Calculated properties

At the a search for surface states (r²SCAN) level, wurtzite BP (face: (1 1 0)) shows a calculated part of the energy gap Eg taken up by surface states of 0.57 eV, a calculated extent of occupied surface states into the band gap of 0.00 eV and a calculated extent of unoccupied surface states into the band gap of 0.57 eV.
At the HSE06 hybrid DFT level, Pb3TiO5 (P2_1) shows a calculated electronic band gap of 3.60 eV.
According to r²SCAN+rVV10, GdBiSe3 (R3m) has a me* of 0.41 m0.
At the r²SCAN+rVV10 level, the Ga2TeS2(20-1) surface (Cc) shows a γ_surf of 0.51 J/m^2.
At the G0W0@r²SCAN level, Mg3WN4 (Pmn21) shows a calculated fundamental band gap from G₀W₀ of 5.24 eV.
In experiments on Li2BaGeS4 (I-42m), the band gap is 3.66 eV (tetragonal). At the G0W0 with spin-orbit coupling level, Li2BaGeS4 (I-42m) shows a calculated electronic band gap of 4.06 eV.
According to r2SCAN meta-GGA, Hg2ZnS3 (Cmc2_1) has a V/N of 23.6 Å^3/atom.
According to r2SCAN meta-GGA, MgIn2S4 (Imma) has a magnetic moment per atom of 0.00 Bohr magnetons per atom.
At the r2SCAN meta-GGA level, the (20-21) surface of hcp Tm (P63/mmc) shows a γ_surf of 1.15 J/m^2.
According to r²SCAN+rVV10, Ag16Cd7Ge8TaTe8Se24 (Cm) has a magnetic moment per atom of 0.00 Bohr magnetons per atom.
At the the study of a defect (r²SCAN, against HSE06's band edges) level, a substitutional antimony impurity at the selenium site (Sb_Se) in Cu2ZnSiTe2Se2 (C2) shows a ΔEf of the defect at midgap under optimal growth conditions for its formation of 1.15 eV.
At the r2SCAN meta-GGA level, NbCu3 (Pmmn) shows a shear modulus G of 59 GPa and a Young's modulus of 160 GPa.
According to r2SCAN meta-GGA, the (112) surface of BaAuSn3 (I4mm) has a γ_surf of 0.48 J/m^2.
At the r2SCAN meta-GGA level, Cu2GaS3 (Cc) shows a density of 4.46 g/cm3, an energy above the lowest-energy combination of other phases of -4 meV atom⁻¹, an atomisation energy per atom of 3.82 eV atom⁻¹ and a DOS at the Fermi level of 0.50 per eV per atom.
According to r²SCAN+U, CaHoV2O6 (Pc) has a V/N of 10.9 Å^3/atom.
At the HSE06 hybrid DFT level, K3O(NO2) (I4cm) shows a calculated direct gap Eg^dir of 1.39 eV.
According to HSE06 hybrid DFT, Ca4Ti3SnSi4O20 (P-1) has a V/N of 11.7 Å^3/atom.
At the HSE06 hybrid DFT level, BeAl2SiN4 (Pc) shows a ΔHf of -1.39 eV atom⁻¹.
At the HSE06 hybrid DFT level, BiMoO4 (P-1) shows a calculated electronic band gap of 1.75 eV.
At the GGA-PBEsol level, the (211) surface of Ti2WSi2 (P4/mbm) shows a work function of 4.42 eV.
According to r2SCAN meta-GGA, CuGa2AsSe2 (I-4m2) has a shear modulus G of 36 GPa and a Young's modulus of 92 GPa.
According to r²SCAN+rVV10, NaCu4Cd8 (I4/mmm) has a density of 8.35 g/cm3, an energy above the lowest-energy combination of other phases of 28 meV atom⁻¹, an atomisation energy per atom of 2.20 eV atom⁻¹ and a DOS at the Fermi level of 0.26 per eV per atom.
At the r2SCAN meta-GGA level, the B2 TiCo(110) surface (Pm-3m) shows a ΔE_H* (r2SCAN) of -0.93 eV, a ΔE_O* (r2SCAN) of -2.70 eV and an E_ads(H) − E_ads(O) (r2SCAN) of 1.78 eV.
At the RPBE level, La3Au4 (R-3) (remark: −2.75 eV and −2.67 eV on other faces) shows a RPBE ΔE_ads(*O) of -2.379 eV.